PBEsol predicts that Ca2GeO4 (Fddd) (remark: without LO-TO splitting) has a highest zone-center phonon frequency of 738 cm-1.